When PtPdTa8 [P-1] is calculated with revTPSS (remark: doubtful: it includes the strain energy of another functional's geometry), the mixing energy relative to Ta4Pt and Ta4Pd in the I4/m structure is -1.587 meV/atom.